PBE run on (100) RuLaSi3 surface (I4mm), 4.3 Å film finished: WF = 4.10 eV
r2SCAN run on (010) Ni4GeSi surface (Pmn2_1), 5.0 Å film finished: WF = 4.76 eV